DFT results

formula  symmetry  case  functional  Seebeck coefficient at 300 K (doping 1e+18 per cm³) [μV/K]  Seebeck coefficient at 300 K (doping 1e+19 per cm³) [μV/K]  Seebeck coefficient at 300 K (doping 1e+20 per cm³) [μV/K]
Sr₆GeO₈  Fm3̄m  electrons  HSE06+SOC  -378  -190  -57